First-principles data

transition-state theory on optB88-vdW//r2SCAN+rVV10 (no better than guessing on published processes) run on Si(100)-(2×1), with one H on each dimer atom versus amorphous SiO2 with 4.1 OH per nm², initial uptake of HfCl4 after the inhibitor (dimethylamino)trimethylsilane (100 Pa; a layer with a one-molecule gap in each cell wherever it stays), precursor at 10 Pa (remark: r2SCAN+rVV10 missed its lab check on sticking probabilities; first steps on ideal surfaces, not a film's selectivity; one patch of a glass that a learned potential made; the limits are for a further step that takes 1 s or no time; the slab has a lower form; this approach missed its lab check on selectivity; uptake on SiO2 may be too high) finished: log10 relative uptake rate (H-terminated Si vs. SiO2, 150 °C, lower limit) = -18.6, log10 relative uptake rate (H-terminated Si vs. SiO2, 250 °C, lower limit) = -15.2, upper bound on log10 of the ratio of the uptake rate on H-terminated Si to that on SiO2 at 150 °C = -11.9, upper bound on log10 of the ratio of the uptake rate on H-terminated Si to that on SiO2 at 250 °C = -9.8